First-principles data

compound & system & theory & outward normal displacement Δz of GeCl2 at 386.46 fs [Å] & outward normal displacement Δz of GeCl2 at 493.64 fs [Å] & outward normal displacement Δz of GeCl2 at 605.27 fs [Å] \\
\hline
initially clean Ge(100)-p(2×2) (asymmetric dimers) with 12.5 Cl/nm² added & recoil ejection of GeCl2 from the surface, 3.313 eV of recoil energy imparted along the outward normal to the entire GeCl2 moiety, attached via 2 Ge–Ge bonds with its Ge lying 1.46 Å beneath the topmost atom, 1.28 nm² simulation cell, 0 K, single run & r2SCAN molecular dynamics & 3.51 & 4.01 & 4.50 \\